Calculations on AuAlSn (P4/nmm) with r2SCAN yield a unscreened plasma energy of free electrons of 8.03 eV, a least unscreened plasma energy over polarisations of 6.05 eV, a lowest plasmon of 14.80 eV, a plasmonic quality −ε1/ε2 at 633 nm of 0.74, a sunlight absorbed by an opaque piece of 23 % and a daylight through a 10 nm film of 14 %. With r2SCAN, we obtain for tetragonal YZnSn2 (P4/mmm) a unscreened plasma energy of free electrons of 7.18 eV, a least unscreened plasma energy over polarisations of 6.56 eV, a lowest plasmon of 13.88 eV, a plasmonic quality −ε1/ε2 at 633 nm of 0.69, a sunlight absorbed by an opaque piece of 25 % and a daylight through a 10 nm film of 22 %. With r2SCAN, we obtain for tetragonal Y3Rh2Pt (P4/mmm) a unscreened plasma energy of free electrons of 5.05 eV, a least unscreened plasma energy over polarisations of 4.60 eV, a lowest plasmon of 11.54 eV, a plasmonic quality −ε1/ε2 at 633 nm of 0.59, a sunlight absorbed by an opaque piece of 38 % and a daylight through a 10 nm film of 45 %. Calculations on PdTi3S6 (P-31c) with r2SCAN yield a unscreened plasma energy of free electrons of 1.81 eV, a least unscreened plasma energy over polarisations of 1.62 eV, a lowest plasmon of 20.76 eV, a sunlight absorbed by an opaque piece of 58 %, a daylight through a 10 nm film of 39 % and a width of hyperbolic range of 0.00 eV. With r2SCAN, we obtain for EuMo2Ge2N (P4/mmm) a unscreened plasma energy of free electrons of 3.60 eV, a least unscreened plasma energy over polarisations of 2.79 eV, a lowest plasmon of 18.10 eV, a sunlight absorbed by an opaque piece of 46 %, a daylight through a 10 nm film of 19 % and a width of hyperbolic range of 0.00 eV. Calculations on cubic FeBe5 (F-43m) with r2SCAN yield a unscreened plasma energy of free electrons of 2.36 eV, a lowest plasmon of 20.21 eV, a sunlight absorbed by an opaque piece of 45 %, a daylight through a 10 nm film of 26 % and a mean interband ε2 from 800 to 2500 nm of 41. With r2SCAN, we obtain for cubic Rb4NaMg3F12 (Im-3m) a unscreened plasma energy of free electrons of 0.87 eV, a lowest plasmon of 0.70 eV, a width of clear window above plasmon of 10.50 eV, a sunlight absorbed by an opaque piece of 95 %, a daylight through a 10 nm film of 100 % and a mean interband ε2 from 800 to 2500 nm of 0.29. Calculations on tetragonal ordered InTe0.5Se0.5 (I41/amd) with r²SCAN+rVV10 yield a unscreened plasma energy of free electrons of 5.76 eV, a least unscreened plasma energy over polarisations of 5.52 eV, a lowest plasmon of 1.87 eV, a width of clear window above plasmon of 0.06 eV, a sunlight absorbed by an opaque piece of 40 % and a daylight through a 10 nm film of 51 %. With r2SCAN, we obtain for tetragonal RhHf2N2 (I4/mmm) a unscreened plasma energy of free electrons of 5.29 eV, a least unscreened plasma energy over polarisations of 2.26 eV, a lowest plasmon of 14.95 eV, a sunlight absorbed by an opaque piece of 51 %, a daylight through a 10 nm film of 57 % and a width of hyperbolic range of 0.98 eV. Calculations on hexagonal TmAgPb (P-62m) with r2SCAN yield a unscreened plasma energy of free electrons of 1.52 eV, a least unscreened plasma energy over polarisations of 1.23 eV, a lowest plasmon of 13.08 eV, a sunlight absorbed by an opaque piece of 48 %, a daylight through a 10 nm film of 19 % and a width of hyperbolic range of 0.00 eV. With r2SCAN, we obtain for CaNiPd2Ga4 (R-3m) a unscreened plasma energy of free electrons of 5.55 eV, a least unscreened plasma energy over polarisations of 3.04 eV, a lowest plasmon of 13.95 eV, a plasmonic quality −ε1/ε2 at 633 nm of 0.27, a sunlight absorbed by an opaque piece of 38 % and a daylight through a 10 nm film of 34 %. Calculations on FeCoGa2 (P4/mmm) with r2SCAN yield a unscreened plasma energy of free electrons of 2.87 eV, a least unscreened plasma energy over polarisations of 2.77 eV, a lowest plasmon of 18.19 eV, a sunlight absorbed by an opaque piece of 48 %, a daylight through a 10 nm film of 22 % and a width of hyperbolic range of 0.00 eV. With r2SCAN, we obtain for La2RhPd3Sb4 (P-4m2) a unscreened plasma energy of free electrons of 3.66 eV, a least unscreened plasma energy over polarisations of 2.82 eV, a lowest plasmon of 14.16 eV, a sunlight absorbed by an opaque piece of 45 %, a daylight through a 10 nm film of 31 % and a width of hyperbolic range of 0.00 eV. Calculations on PtAlSn (F-43m) with r2SCAN yield a unscreened plasma energy of free electrons of 7.21 eV, a lowest plasmon of 15.62 eV, a plasmonic quality −ε1/ε2 at 633 nm of 0.62, a sunlight absorbed by an opaque piece of 35 %, a daylight through a 10 nm film of 59 % and a mean interband ε2 from 800 to 2500 nm of 8.9. Calculations on monoclinic Ba2PtAu6Zn (C2/m) with r2SCAN yield a unscreened plasma energy of free electrons of 3.60 eV, a least unscreened plasma energy over polarisations of 2.84 eV, a plasmonic quality −ε1/ε2 at 633 nm of 0.04, a sunlight absorbed by an opaque piece of 46 %, a daylight through a 10 nm film of 34 % and a width of hyperbolic range of 0.00 eV. With r2SCAN, we obtain for triclinic KH2C10O8S4 (P-1) a unscreened plasma energy of free electrons of 1.01 eV, a least unscreened plasma energy over polarisations of 0.02 eV, a lowest plasmon of 0.86 eV, an interband onset of 3.53 eV, a width of clear window above plasmon of 2.67 eV and a sunlight absorbed by an opaque piece of 86 %.